| compound | space group | system | functional | result |
|---|---|---|---|---|
| CuAuIn4 | I422 | - | GAM | cell volume per atom 22.4 A^3/atom |
| ZrCo4Ge6 | I-42m | (001) surface, 4.3 Å film | PBEsol | density of states within about 0.2 eV of the Fermi energy 0.635 states/eV per atom |